DFT results

Calculations on Ba2CdAs2 (Pnma) with r2SCAN meta-GGA yield an energy of formation of -1.15 eV/atom.
With r2SCAN+rVV10, we obtain for AgAc6S4 (I4/mmm) an energy of formation of -1.68 eV/atom.